DFT results

[r2SCAN + a Boltzmann size-effect model] CsCl-type LuPd in Pm-3m, (111) top surface, current along [10-1], single crystal with fully diffuse surfaces (remark: not checked against measurements; its bulk resistivity comes from a calculation that missed its lab check): square-wire resistivity at 295 K (5 nm wide) = 25.2 μΩ cm, square-wire resistivity at 295 K (10 nm wide) = 16.4 μΩ cm, square-wire resistivity at 295 K (20 nm wide) = 11.9 μΩ cm
[r2SCAN meta-GGA] monoclinic HfO2 in P21/c, Nb on Hf's site next to a vacancy of O, on the O site with 3 Hf neighbours at a mean 2.08 Å, net spin 1 μB at charge -2 and 2 μB at charge -3, in a metastable form at charge -2 (remark: the spin is unsure; the host also self-traps holes; such energies were too low in their lab check): vertical emission energy if radiative (hole capture at charge -3) = 3.76 eV
[LAK + Boltzmann transport with a constant mean free path] NaAuSn in Pnma, r2SCAN structure, axes b < a < c (remark: the same calculation in r2SCAN missed its lab check): apparent carrier density from the size of the mean Hall coefficient at 295 K = 2.68 ×10²² cm⁻³, Hall mobility at 295 K per nm of mean free path = 0.914 cm²/(V s)
[ωB97X-D3(BJ)] gaseous TiCl(OMe)3, name: chlorotrimethoxotitanium: Ti-Cl distance = 2.241 Å, Ti-O distance (center to ligand) = 1.771 Å, Cl-Ti-O angle = 110 degrees, O-Ti-O angle = 109 degrees
[ωB97M-V//ωB97X-D3(BJ)] gas-phase dissociative electron attachment e⁻ + TaCl5(NMe3) → TaCl5⁻ + NMe3 (remark: not checked against measurements): thermochemical threshold energy at 0 K = -1.62 eV
[transition-state theory on r2SCAN+rVV10] tetragonal α-cristobalite SiO2(101) slab covered by 2.4 OSi(CH3)3 and 2.4 OH per nm², etch step (*O)Si(CH3)3 + HCl(g) → *OH + SiCl(CH3)3(g) (HCl breaking the last Si-O back bond), 1.63 nm² cell (remark: this method missed its lab check on barriers): log10 of the rate of crossing the barrier in s⁻¹ (from the gas at 1 Torr, per free site, 25 °C) = -20.6, log10 of the rate of crossing the barrier in s⁻¹ (from the gas at 1 Torr, per free site, 250 °C) = -10.9, log10 of the rate of crossing the barrier in s⁻¹ (from the gas at 1 Torr, per free site, 600 °C) = -5.7, log10 of the rate constant of crossing the barrier in s⁻¹ (from the adsorbed state, 25 °C) = -18.2, log10 of the rate constant of crossing the barrier in s⁻¹ (from the adsorbed state, 250 °C) = -5.3, log10 of the rate constant of crossing the barrier in s⁻¹ (from the adsorbed state, 600 °C) = 1.5
[RPBE//rev-vdW-DF2] layer of Cl adatoms on the Si-terminated (10-12) surface of NbSi2, 1.53 nm² cell (remark: not checked against measurements; the surface itself rearranges): mean formation energy per adsorbate (6.5 per nm², against Cl2(g)) = -1.79 eV, mean formation energy per adsorbate (7.8 per nm², against Cl2(g)) = -1.63 eV, mean formation energy per adsorbate (9.1 per nm², against Cl2(g)) = -1.47 eV, mean formation energy per adsorbate (11.1 per nm², against Cl2(g)) = -1.29 eV
[PBE0-D3(BJ)//ωB97X-D3(BJ)] the gas-phase dissociative electron attachment e⁻ + AlCl(NH3) → Al(NH3)⁻ (as loosely held pieces) + Cl (remark: not checked against measurements): thermochemical threshold energy at 0 K = 4.87 eV